First-principles data

| Crystal | Space group | Functional | Result |
|---|---|---|---|
| BeLiRbF₄ | P6₃ | DD-r2SCANH with spin-orbit coupling | Eg^dir − Eg (DD-r2SCANH) 0.04 eV |
| PdCs₂ | P6₃/mmc | DFT-PBE | cell volume per atom 44 A^3/atom |